Calculated properties

We ran GGA-PBEsol on CaCu4Sn (F-43m) and found that its lowest zone-centre optic mode frequency (negative when imaginary) is 100.8 1/cm. We ran mBEEF on ruthenium tungsten nitride (RuW₂N₃) (Cm) (in the unit cell of TiW₂N₃) and found that its density of states N(E) averaged over approximately EF ± 0.2 eV is 0.434 states/eV per atom. When CaY₂Ag₂Au intermetallic (I4mm) is calculated with LDA, the density of states N(E) averaged over approximately EF ± 0.4 eV is 0.698 states/eV per atom. We ran r²SCAN on Li₂NbSbO₆ (R3̄) and found that its lowest zone-centre optic mode frequency (negative when imaginary) is 118.5 1/cm.